La2Mg4NiAu (Amm2, No. 38) / r2SCAN / quadrupole coupling size (Au) 442 MHz / highest NQR line (Au) 222 MHz
V2Os2Al (I4/mmm, No. 139) / r2SCAN / quadrupole coupling size (Os) 81.0 MHz / highest NQR line (Os) 40.5 MHz
CoAuSe2 (R-3m, No. 166) / r2SCAN / quadrupole coupling size (Au) 535 MHz / highest NQR line (Au) 267 MHz
CoOs(NH3)6(SCN)6 (P-1, No. 2) / r²SCAN+rVV10 / quadrupole coupling size (Os) 439 MHz / highest NQR line (Os) 234 MHz
MgHgBr2 (R-3m, No. 166) / r²SCAN+rVV10 / quadrupole coupling size (Hg) 30.3 MHz / highest NQR line (Hg) 15.1 MHz
Ca8Ga2Al (C2/m) / r2SCAN / quadrupole coupling size (Al) 3.79 MHz / highest NQR line (Al) 1.11 MHz
Ba2Ir3AuSn4 (P-4m2, No. 115) / r2SCAN / quadrupole coupling size (Au) 201 MHz / highest NQR line (Au) 101 MHz
SrIrAl (P4/nmm, No. 129) / r2SCAN / quadrupole coupling size (Ir) 47.8 MHz / highest NQR line (Ir) 23.9 MHz
Co2NiIr (I-4m2, No. 119) / r2SCAN / quadrupole coupling size (Ir) 9.40 MHz / highest NQR line (Ir) 4.70 MHz
Ba4AuZn (P4/mmm) / r²SCAN+rVV10 / quadrupole coupling size (Zn) 3.44 MHz / highest NQR line (Zn) 1.03 MHz
V14CrIr (Cmmm, No. 65) / r2SCAN / quadrupole coupling size (Ir) 61.7 MHz / highest NQR line (Ir) 34.7 MHz
Hf2AuIn (P4/mmm, No. 123) / r2SCAN / quadrupole coupling size (Au) 297 MHz / highest NQR line (Au) 149 MHz